## CuIn5La (P4/mmm, No. 123)
DFT-r2SCAN results
Re(ε) at 633 nm: -18
imaginary part of the dielectric function at 633 nm: 23

## La2Pt4Sb3Zn (P-4m2, No. 115)
DFT-r2SCAN results
Re(ε) at 633 nm: 3.6
imaginary part of the dielectric function at 633 nm: 15

## Pd5Pt6Ti (Immm, No. 71)
DFT-r2SCAN results
Re(ε) at 633 nm: -18
imaginary part of the dielectric function at 633 nm: 30

## AuBa2Ir (P21/m, No. 11)
DFT-r2SCAN results
Re(ε) at 633 nm: 3.6
imaginary part of the dielectric function at 633 nm: 12